Simulation summary

Within DFT (PBEsol), Th diffusion along the coincidence interface of Ir(111) with TiN(001) (16:11 surface unit cells, twist angle 4.3°, in-plane strain in TiN of 3.6% and 0.3%) (remark: the same calculation in r2SCAN missed its lab check; an idealized interface) is found to have a migration energy of the Th–vacancy pair on Ir sites along [1̄01] of 2.76 eV and a migration energy of the Th–vacancy pair on Ir sites along [12̄1] of 2.76 eV.